Task: estimate the DFT-r2SCAN result for intermetallic MgNi₂Zn (#225).
Answer: Ni 3d partial density of states at the Fermi level per eV per Ni atom 0.36 and Zn 3d partial density of states at the Fermi level per eV per Zn atom 0.008

Q: What does r2SCAN+rVV10 give for intermetallic La₃CoBi (#140)?
A: The La 5d partial density of states at the Fermi level per eV per La atom is 0.61, the La 4f partial density of states at the Fermi level per eV per La atom is 0.078, the Co 3d partial density of states at the Fermi level per eV per Co atom is 0.21, the Bi 6s partial density of states at the Fermi level per eV per Bi atom is 0.010 and the Bi 6p partial density of states at the Fermi level per eV per Bi atom is 0.089.

Task: estimate the DFT-r2SCAN result for Zr2Zn3Sn (Fmmm).
Answer: Zr 4d partial density of states at the Fermi level per eV per Zr atom 0.82, Zn 3d partial density of states at the Fermi level per eV per Zn atom 0.012, Sn 5s partial density of states at the Fermi level per eV per Sn atom 0.007 and Sn 5p partial density of states at the Fermi level per eV per Sn atom 0.051

Q: What does DFT-r2SCAN give for intermetallic CuAgSn (#71)?
A: The Cu 3d partial density of states at the Fermi level per eV per Cu atom is 0.10, the Ag 4d partial density of states at the Fermi level per eV per Ag atom is 0.057, the Sn 5s partial density of states at the Fermi level per eV per Sn atom is 0.097 and the Sn 5p partial density of states at the Fermi level per eV per Sn atom is 0.52.